{"formula": "spinel MgRh₂O₄", "sg": "Fd3̄m, cubic", "xc": "r2SCAN+rVV10", "calculated density [g/cm^3]": 6.31, "decomposition energy ΔEd (compound minus competing phases) [meV per atom]": 12, "cohesive energy [eV atom⁻¹]": 5.08}
{"formula": "PtTeBr", "sg": "P4₂/mmc, tetragonal", "xc": "r2SCAN+rVV10", "calculated density [g/cm^3]": 8.29, "cohesive energy [eV atom⁻¹]": 3.80, "DOS at EF [per eV per atom]": 0.26}
{"formula": "Ti2AuH2", "sg": "I4/mmm", "xc": "rev-vdW-DF2", "calculated density [g/cm^3]": 8.98, "decomposition energy ΔEd (compound minus competing phases) [meV per atom]": 40, "DOS at EF [per eV per atom]": 0.93}
{"formula": "Re₂O₃", "sg": "R3̄c, rhombohedral", "xc": "PBE", "calculated density [g/cm^3]": 13.17, "decomposition energy ΔEd (compound minus competing phases) [meV per atom]": 452, "cohesive energy [eV atom⁻¹]": 5.90, "DOS at EF [per eV per atom]": 0.57}
{"formula": "RbF₃", "sg": "R3̄m, rhombohedral", "xc": "r2SCAN", "calculated density [g/cm^3]": 3.59, "decomposition energy ΔEd (compound minus competing phases) [meV per atom]": -18, "cohesive energy [eV atom⁻¹]": 2.41}
{"formula": "TlAg₂AsSe₄", "sg": "I4̄2m, tetragonal", "xc": "r2SCAN+rVV10", "calculated density [g/cm^3]": 6.51, "cohesive energy [eV atom⁻¹]": 2.99}
{"formula": "Y₂Co₃Ga", "sg": "R3̄m, rhombohedral", "case": "no spin", "xc": "r2SCAN", "calculated density [g/cm^3]": 7.54, "cohesive energy [eV atom⁻¹]": 4.34, "DOS at EF [per eV per atom]": 0.826}
{"formula": "TlBr", "sg": "F4̄3m, cubic", "xc": "PBE", "calculated density [g/cm^3]": 4.47, "decomposition energy ΔEd (compound minus competing phases) [meV per atom]": 70, "cohesive energy [eV atom⁻¹]": 2.50, "measured": "TlBr (CsCl type, Pm-3m): density = 7.56 g/cm³, cohesive energy = 2.418 eV per atom"}
{"formula": "MgCuZn", "sg": "Imma", "xc": "r2SCAN", "calculated density [g/cm^3]": 5.72, "decomposition energy ΔEd (compound minus competing phases) [meV per atom]": -19, "cohesive energy [eV atom⁻¹]": 2.57, "DOS at EF [per eV per atom]": 0.23}
{"formula": "FeHfTa₂O₈", "sg": "P2, monoclinic", "xc": "PBE", "calculated density [g/cm^3]": 8.37, "decomposition energy ΔEd (compound minus competing phases) [meV per atom]": 39, "cohesive energy [eV atom⁻¹]": 7.05}
{"formula": "Li5CuAs2", "sg": "P-6m2", "xc": "r2SCAN+rVV10", "calculated density [g/cm^3]": 3.42, "decomposition energy ΔEd (compound minus competing phases) [meV per atom]": 7, "cohesive energy [eV atom⁻¹]": 2.98, "DOS at EF [per eV per atom]": 0.04}
{"formula": "1T-PtSe₂", "xc": "rev-vdW-DF2", "calculated density [g/cm^3]": 9.49, "decomposition energy ΔEd (compound minus competing phases) [meV per atom]": -91, "DOS at EF [per eV per atom]": 0.25, "measured": "density = 9.53 g/cm³"}
{"formula": "GeSi₂P₄", "sg": "I4̄, tetragonal", "xc": "r2SCAN", "calculated density [g/cm^3]": 3.06, "decomposition energy ΔEd (compound minus competing phases) [meV per atom]": 42, "cohesive energy [eV atom⁻¹]": 3.92}
{"formula": "U9N8", "sg": "C2/m", "xc": "r2SCAN", "calculated density [g/cm^3]": 14.35, "decomposition energy ΔEd (compound minus competing phases) [meV per atom]": 48, "cohesive energy [eV atom⁻¹]": 6.53, "DOS at EF [per eV per atom]": 0.76}
{"formula": "Sr₂PtH₅", "sg": "Cmmm, orthorhombic", "xc": "r2SCAN", "calculated density [g/cm^3]": 5.71, "decomposition energy ΔEd (compound minus competing phases) [meV per atom]": 37, "cohesive energy [eV atom⁻¹]": 3.27}
{"formula": "Mn₄Si", "sg": "Immm, orthorhombic", "xc": "r2SCAN", "calculated density [g/cm^3]": 6.18, "cohesive energy [eV atom⁻¹]": 3.64, "DOS at EF [per eV per atom]": 0.614}